Simulation summary

Calculations on the copper tin sulfide Cu₂SnS₃ in Fdd2, no. 43 with r2SCAN yield a mean Bader basin volume (Cu) of 13.8 Å³, a mean Bader basin volume (Sn) of 19.1 Å³ and a mean Bader basin volume (S) of 24.4 Å³.